Task: estimate the DFT (r2SCAN) result for BaRu2As2 [I4/mmm, tetragonal] (external pressure of 20 GPa).
Answer: DOS within ~0.2 eV of E_F 0.330 states/eV per atom

Task: estimate the PBE+U result for Ag2NiGeO4 [Pmm2, orthorhombic] (under biaxial strain of +2% in the (001) plane).
Answer: DOS within ~0.2 eV of E_F 0.237 states/eV per atom, near-E_F spin polarization 33.48 % and maximum local spin moment 1.577 μB

Task: estimate the BLYP result for Fe3Sn [P6_3/mmc, hexagonal] (spin polarization neglected).
Answer: DOS within ~0.2 eV of E_F 3.314 states/eV per atom and relative energy vs. the run started from ferromagnetic order 497.1 meV per Fe atom

Q: What does DFT (PBE) give for PtAgCuAl [Pmmm] (at 6 GPa)?
A: The DOS within ~0.2 eV of E_F is 0.361 states/eV per atom and the mean Fermi velocity ⟨v_F⟩ is 7.137 10⁵ m/s.

Q: What does DFT (r2SCAN) give for WSnO4 [P4/mmm]?
A: The DOS within ~0.2 eV of E_F is 0.663 states/eV per atom.

Q: What does DFT (PBE) give for MnFe2Ni2 [P4/mmm] (-2.25% uniaxial strain along [001], other dimensions held) (remark: doubtful)?
A: The DOS within ~0.2 eV of E_F is 1.021 states/eV per atom, the near-E_F spin polarization is 16.02 %, the maximum local spin moment is 2.594 μB, the strain energy is 5.305 meV atom⁻¹ and the stress along the uniaxial loading direction (positive for tension) is -6.812 GPa.

Task: estimate the PW91 result for In2NSb [P-4m2, tetragonal] (remark: doubtful).
Answer: DOS within ~0.2 eV of E_F 0.389 states/eV per atom

Q: What does DFT-LDA give for PtNi3Si4 [Pm]?
A: The DOS within ~0.2 eV of E_F is 0.279 states/eV per atom.